First-principles data

formula	symmetry	functional	remark	result
SrWO<sub>4</sub> (strontium tungstate)	P2<sub>1</sub>/c, monoclinic	DFT-r2SCAN	-	m*<sub>DOS</sub> (electrons) 2.2 m_e; CB effective density of states at room temperature 8e+19 cm^-3; energy difference between the first and second conduction bands 0.04 eV; hole effective mass 11 m_e; valence band DOS mass 11 m_e; hole effective density of states (Nv) at room temperature 9.3e+20 cm^-3
Sr8IrGa2	C2/m	DFT-r2SCAN	-	Bader volume averaged over Sr sites 26.7 Å3; Bader volume averaged over Ir sites 62.7 Å3; Bader volume averaged over Ga sites 60.9 Å3
Pd8Al2Ge	Immm	DFT-r2SCAN	-	R at λ = 450 nm 56 %; R at λ = 550 nm 61 %; R at λ = 633 nm 63 %; R at λ = 650 nm 63 %
NpMoO<sub>4</sub>	Cmmm, orthorhombic	r2SCAN+U	-	number of 6d electrons per neptunium atom in filled states 1.5; occupied Np 6d band centre relative to the VBM -5.05 eV; number of 5f electrons per neptunium atom in filled states 3.6; occupied Np 5f band centre relative to the VBM -2.22 eV; number of 4d electrons per molybdenum atom in filled states 4.0; occupied Mo 4d band centre relative to the VBM -3.29 eV
CaVBr<sub>4</sub>	C2/m, monoclinic	r2SCAN+U+rVV10	-	hole effective mass along the b axis 3.5 m_e; valence-band hole effective mass at an angle of 30° to the reciprocal axis c* 5.6 m_e
C<sub>3</sub>HO<sub>6</sub>Tb	Pnma, orthorhombic	r2SCAN+rVV10	-	EFG V<sub>zz</sub> (H) 2.46 ×10²¹ V/m²; asymmetry parameter of the electric field gradient at H 0.05; absolute value of the nuclear quadrupole coupling constant of hydrogen 0.170 MHz; highest ν<sub>NQR</sub>(H) 0.129 MHz
Ti<sub>4</sub>ZnAlO<sub>2</sub>	P-6m2, hexagonal	DFT-r2SCAN	-	unscreened Drude plasma frequency ħω_p 2.07 eV; smallest eigenvalue of the unscreened plasma frequency tensor 1.56 eV; first (lowest) plasmon energy 15.07 eV; localized surface plasmon resonance quality factor −ε<sub>1</sub>/ε<sub>2</sub> at 633 nm 0.03; solar absorptance at zero transmittance 43 %; visible light transmittance of a 10 nm film 24 %
BaRhPt<sub>2</sub>Ga<sub>4</sub>	R-3m, rhombohedral	DFT-r2SCAN	-	average net Bader charge per Ba atom 1.22 e; average net Bader charge per Rh atom -0.52 e; average net Bader charge per Pt atom -1.21 e; average net Bader charge per Ga atom 0.43 e
Cu<sub>3</sub>SeI	P1, triclinic	r2SCAN+rVV10	-	theoretical electronic band gap 0.6 eV
LaSc2	R-3m	DFT-r2SCAN	-	ΔH<sub>f</sub> 0.1 eV per atom
CaMgRu<sub>2</sub>Ge<sub>2</sub>	P4mm, tetragonal	DFT-r2SCAN	metallic, and in good metals electrons carry most of the heat	Pugh ratio (K/G) 1.91; speed of longitudinal sound waves 4.82 km s⁻¹; sound velocity v<sub>T</sub> (shear mode) 2.68 km s⁻¹; Debye sound velocity v<sub>D</sub> 2.98 km s⁻¹; Debye temperature θ<sub>D</sub> 333 K; κ<sub>ph</sub>,min 0.80 W m-1 K-1
Cs<sub>2</sub>KCrCl<sub>6</sub>	Fm-3m, cubic	r2SCAN+U+rVV10 shifted to the HSE06 gap	-	long-wavelength limit of the optical refractive index n<sub>∞</sub> 1.72; electronic contribution to the dielectric constant 2.95; refractive index at 589 nm 1.75; Abbe's number 32; E<sub>onset</sub> (direct absorption, α = 1/μm) 4.42 eV; theoretical energy difference ΔE (absorption onset minus band gap) 0.13 eV
NaUTiS4	Imma	DFT-r2SCAN	-	site-projected magnetic moment of U 2.03 Bohr magnetons; site-projected magnetic moment of Ti 0.69 Bohr magnetons
Sr<sub>8</sub>As<sub>5</sub>H	I-4, tetragonal	r2SCAN + SOC	-	valence-band spin-orbit splitting Δ<sub>SO</sub> 0.18 eV; hole-band spin splitting 0.00 meV; magnitude of the conduction-band spin splitting 0.00 meV
CaPdZnGa<sub>2</sub>	I-4m2, tetragonal	DFT-r2SCAN	-	interband ε<sub>2</sub> at 3 eV 6.1; interband ε<sub>2</sub> at 5 eV 6.7
Eu<sub>2</sub>SiO<sub>4</sub>(CO<sub>3</sub>)	P-1, triclinic	DFT-r2SCAN	-	average net Bader charge per Eu atom 2.19 e; average net Bader charge per Si atom 3.30 e; average net Bader charge per C atom 2.40 e; average net Bader charge per O atom -1.44 e
In<sub>2</sub>S<sub>3</sub> (indium sulfide)	R-3, rhombohedral	DFT-r2SCAN	-	CBM effective mass 0.15 m_e
CuP<sub>4</sub>S<sub>3</sub>Br	P-1, triclinic	r2SCAN+rVV10	-	mean atomic volume 23 Å³/atom
Ca<sub>4</sub>RhPt	C2/c, monoclinic	DFT-r2SCAN	-	elastic constant C<sub>46</sub> 2.4 GPa
Cs4AgAu3	Pmm2	DFT-r2SCAN	-	mean atomic volume 41 Å³/atom
Sm<sub>2</sub>Hf<sub>2</sub>O<sub>5</sub>S<sub>2</sub>	I4/mmm, tetragonal	DFT-r2SCAN	-	splitting of the top two valence bands 0.00 eV
ordered Zr<sub>2.5</sub>Ti<sub>0.5</sub>Pd<sub>2</sub>	P4/mmm, tetragonal	DFT-r2SCAN	-	spectral width of the hyperbolic regime 0.00 eV; mean ε2 over 800–2500 nm (interband only, no Drude term) 54
TaVGe	Pnma, orthorhombic	DFT-r2SCAN	-	number of 4p electrons per germanium atom in filled states 3.1; band center ε_4p − E<sub>F</sub> of occupied Ge states -4.10 eV
TiIr4Zn2Sn	P4/mmm	DFT-r2SCAN	-	interband ε<sub>2</sub> at 3 eV 18; interband ε<sub>2</sub> at 5 eV 9.4